First-principles data

[r2SCAN + spin-orbit coupling] Na4ZnTeO6 in C2: valence spin splitting = 9 meV, conduction spin splitting = 0.00 meV